DFT results

1. V$_{2}$FePd$_{5}$ (No. 139): r2SCAN magnetic moment 0.99 μB per atom
2. Ba$_{2}$CuAu (No. 194): r2SCAN formation energy -0.41 eV per atom
3. Nb$_{3}$Pd$_{2}$ (No. 139): HSE06 computed band gap 0.00 eV
4. TiMo$_{2}$ (No. 227): MACE-MPA-0 (machine-learned potential) bulk modulus 207 GPa